Computed values

La5AgS8 (I-4) (+1.6% biaxial strain in the (100) plane) was studied in HSE06, where its lattice constant c equals 8.884 Å, its density equals 5.242 g/cm³, its mean distance to the nearest neighbour equals 2.851 Å, its shortest distance from La to its first shell of neighbours equals 2.860 Å, its longest distance from La to its first shell of neighbours equals 3.303 Å and its strain normal to the (100) plane equals -1.119 %.
Within r2SCAN, tetragonal Au₃InNi (I4mm, #107) (+2% biaxial strain in the (100) plane) is found to have a lattice constant c of 17.60 Å, a density of 14.96 g/cm³, a mean distance to the nearest neighbour of 2.758 Å, a shortest distance from Au to its first shell of neighbours of 2.636 Å, a longest distance from Au to its first shell of neighbours of 3.362 Å and a strain normal to the (100) plane of -3.522 %.
Within HSE06, rhombohedral Hg₂Mg₅S₄Se₃ (R3m, #160) (+1.5% biaxial strain in the (11-20) plane) is found to have a lattice constant c of 71.88 Å, a density of 4.131 g/cm³, a mean distance to the nearest neighbour of 2.526 Å, a shortest distance from S to its first shell of neighbours of 2.464 Å, a longest distance from S to its first shell of neighbours of 2.584 Å and a strain normal to the (11-20) plane of -1.459 %.
Within r2SCAN, tetragonal AgCu₅P (P4/mmm, #123) (+1.2% biaxial strain in the (100) plane) is found to have a lattice constant c of 6.286 Å, a density of 8.114 g/cm³, a mean distance to the nearest neighbour of 2.418 Å, a shortest distance from Ag to its first shell of neighbours of 2.654 Å, a longest distance from Ag to its first shell of neighbours of 2.727 Å and a strain normal to the (100) plane of -1.450 %.
YbPd2Pt (P4/mmm) (+1.6% biaxial strain in the (001) plane) was studied in r2SCAN (remark: doubtful), where its lattice constant c equals 3.940 Å, its mean distance to the nearest neighbour equals 2.868 Å and its shortest distance from Yb to its first shell of neighbours equals 2.868 Å.
Within PBEsol, tetragonal Fe₄MoV₅ (P4/mmm, #123) (remark: doubtful) is found to have a lattice constant c of 14.14 Å.
Within r2SCAN, tetragonal OsSn₂ (I4/mcm, #140) (-1.5% uniaxial strain along [100]) is found to have a lattice constant c of 5.786 Å, a density of 12.04 g/cm³, a mean distance to the nearest neighbour of 2.794 Å, a shortest distance from Os to its first shell of neighbours of 2.794 Å, a longest distance from Os to its first shell of neighbours of 2.894 Å and a mean transverse strain of 0.414 %.
Within r2SCAN, tetragonal TiSiO₄ (titanium orthosilicate) (I4₁/a, #88) (+1.5% uniaxial strain along [110]) is found to have a lattice constant c of 10.15 Å, a density of 4.347 g/cm³, a mean distance to the nearest neighbour of 1.710 Å, a shortest distance from Si to its first shell of neighbours of 1.653 Å, a longest distance from Si to its first shell of neighbours of 1.660 Å and a mean transverse strain of -0.533 %.
rhombohedral Al₈CoMo₂Pt (R3, #146) (-1.5% biaxial strain in the (10-10) plane) was studied in r2SCAN, where its lattice constant c equals 25.10 Å, its density equals 6.385 g/cm³, its mean distance to the nearest neighbour equals 2.567 Å, its shortest distance from Al to its first shell of neighbours equals 2.482 Å, its longest distance from Al to its first shell of neighbours equals 2.957 Å and its strain normal to the (10-10) plane equals 1.219 %.
Within HSE06, tetragonal ordered Si₀.₃Ge₀.₇ (I4̄m2, #119) (+1.6% uniaxial strain along [100]) is found to have a lattice constant c of 27.78 Å, a density of 4.448 g/cm³, a mean distance to the nearest neighbour of 2.421 Å, a shortest distance from Si to its first shell of neighbours of 2.380 Å, a longest distance from Si to its first shell of neighbours of 2.425 Å and a mean transverse strain of -0.305 %.
hexagonal BaCaHP (P6₃mc, #186) was studied in r2SCAN (remark: doubtful), where its lattice constant c equals 10.82 Å.